First-principles data

bare (111) face of copper, reaction CH3O3S* + H2O → MeSO3H + OH* at a full inhibitor layer of methanesulfonic acid (bound by MeSO3H → CH3SO3* + ½ H2; 5.4 per nm²), in-plane cell area 1.48 nm²; optB88-vdW//r²SCAN+rVV10 (remark: r2SCAN+rVV10 missed its lab check on layers' densities and losses; includes a rearrangement of the surface; other bonds change too); activation barrier (from the adsorbed state): 0.55 eV
gas-phase reaction IrHF5 → IrF4 + HF; ωB97M(2)//PBE0-D3(BJ) (remark: not checked against measurements; a lower saddle may have been missed); activation enthalpy at 298 K (one step): 76.6 kJ/mol
RhAl in #221, off-center substitutional H at the Al site; DFT (PBEsol) (remark: not checked against measurements); formation energy relative to that of H's most stable site (extreme Rh-rich limit, where a native defect costs no energy): 0.00 eV; formation energy relative to that of H's most stable site (extreme Al-rich limit, where a native defect costs no energy): 1.70 eV; formation energy relative to that of H's most stable site (chemical potentials midway between their two extremes): 0.06 eV
Al_3 cluster on Ru(0001) with a 1/4 ML (2×2) O overlayer in hcp hollow sites, energetically best arrangement flat on the substrate; r²SCAN+rVV10 (remark: the slab's magnetism may be an artefact); shortest Al-Al distance within the cluster: 2.62 Å; shortest distance to a surface O atom: 1.83 Å; net Bader charge on the cluster: 3.26 e; net Hirshfeld spin moment on the cluster: 0.0 μB; adhesion energy against the free cluster frozen in this shape (positive if bound): 9.19 eV
low-density a-InGaZnO4 (ρ = 5.24 g/cm³), Zn atom (bonded to 4 O at 1.99 to 2.03 Å), pristine structure from quench run 7; HSE06 on r²SCAN geometries (remark: such values missed their lab check; a learned potential made the glass); quadrupole coupling C_Q of ⁶⁷Zn: -20.2 MHz
SiO2/Si(110) interface, Si dangling bond (backed by three Si, a centre of the Pb family) near the interface, 0.7 Å into the Si from interface 2, total charge 0, reaction: Si• + H2O → Si-OH + H; r²SCAN+rVV10 (remark: one path at one site in one model; the bonds that change differ from those named; the released atom ends up bonded, not free; the products have a lower arrangement; not checked against measurements); reverse barrier: 0.57 eV
Zr2Ag in #139, at the r2SCAN equilibrium geometry; r²SCAN + spin-orbit coupling + Boltzmann transport with a constant mean free path (remark: the same calculation in r2SCAN missed its lab check; the mean Hall coefficient's sign depends on the scattering that is assumed); ordinary weak-field Hall coefficient at 295 K (negative if electron-like) (field along a): 0.411 ×10⁻¹⁰ m³/C; ordinary weak-field Hall coefficient at 295 K (negative if electron-like) (field along c): -2.19 ×10⁻¹⁰ m³/C; ordinary weak-field Hall coefficient at 295 K (negative if electron-like) (averaged over directions): -0.457 ×10⁻¹⁰ m³/C
gas-phase reaction RhCp(cod) → Rh(cod) + Cp, cod: 1,5-cyclooctadiene; CCSD(T)//PBE0-D3(BJ) (remark: not checked against measurements); bond dissociation enthalpy at 298 K: 416.5 kJ/mol
(Ca, Hf)-codoped w-AlN with Ca on 16.7% and Hf on 16.7% of cation sites, no applied stress, one quasirandom Al32Ca8Hf8N48 supercell, lowest-energy route found for polarity inversion of 48 f.u., path unconstrained; DFT (PBEsol) (remark: not checked against measurements); switching barrier: 39.0 meV per formula unit
BPSG with an atomic ratio B:P:Si = 3:2:14 (modeled as Si28B6P4O75), reaction P-O + H2 → P-H + H-O of one molecule with one P-O bond, one typical site, d(P–O) = 1.56 Å, ∠P–O–Si = 143°, attacked P coordination 4 O, leaving O coordination 1 P + 1 Si; transition-state theory on r²SCAN+rVV10 (remark: not checked against measurements; the glass is a bond-switching model; other bonds change too; the highest of 2 saddles; the H passes by way of another atom; a higher saddle may lie on the way; no tunnelling or back reaction); log10 of the prefactor in s⁻¹ (including the zero-point term, 900 °C): 12.4
Al2O3-on-Al0.25Ga0.75N heterostructure with (0001) substrate orientation, Al atom (bonded to 3 O at 1.69 to 1.72 Å; 2.1 Å from the defect's centre; 4.6 Å into the amorphous Al2O3 from the interface at the Ga face (0001) of Al0.25Ga0.75N) at an O vacancy (charge +2; 4.8 Å into the amorphous Al2O3 from the interface at the Ga face (0001) of Al0.25Ga0.75N) in a stack; hybrid DFT (HSE06) (remark: one small model of the interface; the glass has partly ordered; includes a wider rearrangement of the stack); intrinsic-atomic-orbital (IAO) charge of Al (ground state): 1.46 e
RhH(PF3)4* on the Si-terminated RhSi(011) surface (MnP structure type, axes b < a < c); rev-vdW-DF2; longest Rh-P bond length within the adsorbate: 2.25 Å; longest F-P bond length within the adsorbate: 1.58 Å; Rh-H bond length within the adsorbate: 1.67 Å
oxygen vacancy near the a-Hf0.5Zr0.5O2/a-SiO2 interface, with the Fermi level at the a-Hf0.5Zr0.5O2 VBM and O2 molecules as reference state, 3.1 Å into a-SiO2 from interface 1, 2 silicon neighbors; hybrid DFT (HSE06) (remark: one site in one model; a nearby site is lower; a lower state of another sort isn't counted; not checked against measurements); formation energy (charge +1): 3.74 eV
Ru_i in CDO (SiCOH), CH3/Si = 2/3, charge state q = 0, lowest-energy site per supercell, averaged over supercells; HSE06 on r²SCAN geometries (remark: not checked against measurements; the glass is a bond-switching model); solution energy (against a free Ru atom): -1.37 eV
Si–O bond cleavage in Si(OH)2F-OSi(OH)3 (SiO2 cluster model) by HF with acetic acid in aqueous solution, 3 additional explicit water molecules, 1 M preassociated etchant, associative pathway; ωB97M-V/C-PCM//B3LYP-D4 (remark: this method missed its lab check; the change with temperature is unreliable); log10 of the Eyring rate per bond in s⁻¹ (80 °C, 1 mol/L of preassociated etchant): 5.2
cassiterite (SnO2), V_Sn center, charge -2, spin 1, about Ci symmetry, nucleus: Sn with 6 O at 1.93 to 2.12 Å, 2.1 Å from the atom with the most spin, mean of 2 alike; hybrid DFT (HSE06) (remark: this charge is never the stable one); net spin on the atom (in its Voronoi cell): -0.005 electrons; net s spin on the atom (in its PAW sphere): -0.004 electrons; net p spin on the atom (in its PAW sphere): -0.007 electrons; net d spin on the atom (in its PAW sphere): -0.001 electrons; net f spin on the atom (in its PAW sphere): 0.002 electrons
bare tetragonal SrTiO3(001), SrO-ended; PBEsol ΔSCF on r²SCAN+rVV10 geometries (remark: its lab check passed, but had no case like this; the real surface's full reconstruction is left out; its calibration, in a metal, may not carry over); core-level Sr 3d5/2 binding energy (interior line, about 4 Å deep, from the vacuum level, calibrated to one measured line): 135.63 eV; core-level Ti 2p3/2 binding energy (interior line, about 4 Å deep, from the vacuum level, calibrated to one measured line): 459.38 eV
amorphous oxide of In and Ga in the atomic ratio 1:5, O atom (bonded to 1 In and 2 Ga; 2.66 Å from the defect) at an O vacancy (charge 0; the missing O was bonded to 4 Ga; nearest metals Ga at 1.3 Å, Ga at 1.6 Å, Ga at 2.3 Å, Ga at 2.3 Å and Ga at 3.4 Å); DFT (r2SCAN) (remark: such values missed their lab check; a learned potential made the glass); quadrupole coupling C_Q of ¹⁷O: -4.89 MHz; field-gradient asymmetry η: 0.80
amorphous indium gallium oxide (2:1 In:Ga) with one O replaced by N, site: O, original bonds: O–Ga 1.86 Å, O–Ga 1.94 Å, O–In 2.26 Å; HSE06 (relaxed in HSE06) (remark: a learned potential made the glass; not checked against measurements, and a related check on crystals missed; one site in one model); reaction energy of filling the O vacancy (negative if favourable) (from ½N2, charge 0 when empty and -1 when filled, Fermi level at the conduction band minimum): -0.43 eV; reaction energy of filling the O vacancy (negative if favourable) (from ½N2, charge +2 when empty and -1 when filled, Fermi level at the conduction band minimum): 1.08 eV
thermal ALD, film: CoSi, starting surface: CoSi(100), mixed Co/Si termination, pulse sequence: Co(CH2CHCH2)(CO)3, SiHCl3, H2, doses: 10 Pa for 2 s then 100 Pa for 10 s then 100 Pa for 10 s, with 5 s purges; a mean-field microkinetic model on r²SCAN+rVV10//rev-vdW-DF2 (worse than guessing on published processes) (remark: this model missed its lab check; growth from the precursor alone may be false; the model has no sink for the precursor's carbon, so any that stays limits growth; some by-products' volatility is assumed; the slab's lower magnetic state isn't used; self-limited growth, off the film's composition, with solid SiO2 favoured); net Co growth per cycle (200 °C): 4.0 atoms/nm²; net Si growth per cycle (200 °C): 1.8 atoms/nm²
SiClOCH(CH2N(CH3)2)(CH3) adsorbed on Ni-terminated δ-Ni2Si(100) (axes b < a < c); rev-vdW-DF2; Si-Cl bond length within the adsorbate: 2.10 Å
reaction hfac* → CF3CCHC(CF3)O* + O* on Al-terminated θ-CuAl2(001), hfac: hexafluoroacetylacetonate; optB88-vdW//rev-vdW-DF2 (remark: not checked against measurements; the surface itself rearranges); reaction energy (each species adsorbed separately): -1.30 eV
the gas-phase dissociation GeMe2Br2⁺ → GeMe2Br + Br⁺; ωB97M-V//ωB97X-D3(BJ) (remark: not checked against measurements); dissociation energy at 0 K: 5.74 eV
V_O in a-In-Ga-Zn-O (In:Ga:Zn = 1:3:2), 2 In, 1 Ga and 1 Zn in the first coordination shell of the O site, averaged over 3 sites; hybrid DFT (HSE06) (remark: a learned potential made the glass; not checked against measurements); lowest single-hop barrier (charge +2, the vacancy moves): 0.65 eV
a-SiO2 (4.1 OH/nm²), reaction O-[C5H15N2Si]* + MoCl5 → O-MoCl4* + [C5H15N2Si]Cl at a full inhibitor layer of tris(dimethylamino)(methyl)silane (bound by SiMe(NMe2)3 + H* → SiC5H15N2* + C2H7N; 1.4 per nm²), less one molecule per cell,, in-plane cell area 1.45 nm²; HSE06-D3(BJ)//r²SCAN+rVV10 (remark: not checked against measurements; one patch of a glass that a learned potential made; the slab has a lower form); transition-state energy (relative to the separated reactants): 1.86 eV; activation barrier (from the adsorbed state): 3.18 eV; reaction energy (from the separated reactants to the adsorbed products): -0.42 eV; reaction energy (from the separated reactants to the separated products): 0.24 eV
gaseous ClO3⁻, singlet, anion of: chlorine trioxide; ωB97X-D3(BJ); Hirshfeld charge on the Cl atom: 0.36 e; Hirshfeld charge on each O atom: -0.45 e
gas-phase dissociative ionization e⁻ + SiH(NMe2)2 → SiH(NMe2)⁺ + NMe2 + 2 e⁻; B2GP-PLYP-D3(BJ)//ωB97X-D3(BJ) (remark: not checked against measurements); thermochemical threshold energy at 0 K: 10.15 eV
4H-SiC in P63mc, interstitial N next to interstitial O, 4H polytype, charge 0, spin 1/2, about Cs symmetry, nucleus: Si with 1 N at 1.72 Å and 3 C at 1.84 to 1.88 Å, 1.72 Å from the atom with the most spin; r²SCAN on HSE06 geometries (remark: this charge is never the stable one); net spin on the atom (in its Voronoi cell): -0.001 electrons
the reaction 3 Rh(CH2CHCH2)3(g) + 8 SiH2I2(g) → Rh3Si4(s) + 4 SiI4(g) + 9 CH3CHCH2(g) + 7/2 H2(g); ωB97M(2) with measured sublimation enthalpies and rev-vdW-DF2's formation energy of the solid (remark: the same calculation in ωB97M-V missed its lab check); reaction enthalpy at 298 K: -10.79 eV
Sn_6 on clean TiN(100), most stable structure that is 3D or stands on the surface; r²SCAN+rVV10; shortest Sn-Sn distance within the cluster: 2.94 Å; shortest distance to a surface N atom: 2.52 Å; net Bader charge on the cluster: -0.69 e; net Hirshfeld spin moment on the cluster: 0.0 μB; adhesion energy against the free cluster frozen in this shape (positive if bound): 5.05 eV
step in which adsorbed CH2CNCH and adsorbed O react to give adsorbed CHCNCH and adsorbed OH on Ir(111); harmonic transition-state theory on optB88-vdW//rev-vdW-DF2 (remark: the same calculation in rev-vdW-DF2 missed its lab check on barriers); log10 of the forward rate constant in s⁻¹ (200 °C, per site at unit coverages): 1.7; log10 of the forward rate constant in s⁻¹ (300 °C, per site at unit coverages): 3.7; log10 of the forward rate constant in s⁻¹ (400 °C, per site at unit coverages): 5.1; log10 of the backward rate constant in s⁻¹ (300 °C, per site at unit coverages): 4.3
cubic BP, Al_B center, charge state 0, 1×10²⁰ defects per cm³; r²SCAN + T-matrix and Boltzmann transport (remark: this method missed its lab check); mean phonon-defect scattering rate (1.5 THz): 0.047 ns⁻¹; mean phonon-defect scattering rate (2 THz): 0.16 ns⁻¹; mean phonon-defect scattering rate (3 THz): 0.91 ns⁻¹; mean phonon-defect scattering rate (4 THz): 4.0 ns⁻¹; mean phonon-defect scattering rate (6 THz): 180 ns⁻¹; mean phonon-defect scattering rate (8 THz): 140 ns⁻¹